Simulation summary

When the N_i defect in α-alumina (charge -1, atom: Al with 5 O at 1.86 to 2.04 Å and 1 N at 1.89 Å, 1.9 Å from the defect) is calculated with r²SCAN ΔSCF (remark: such values missed their lab check, which had only other elements), the Al 2p core-electron binding energy shift (ΔCEBE) relative to the pristine lattice is -0.93 eV, the Al 2p BE shift due to initial-state effects, relative to the perfect lattice is -0.81 eV and the core-hole screening component of the aluminum 2p XPS chemical shift vs. the defect-free crystal is -0.12 eV.
We ran HSE06 ΔSCF on r²SCAN geometries on the N_i defect in 2H-aluminum nitride (charge +3, atom: Al with 3 N at 1.81 Å, 2.4 Å from the defect) (remark: such values missed their lab check, which had only other elements) and found that its Al 2p core-electron binding energy shift (ΔCEBE) relative to the pristine lattice is 2.27 eV.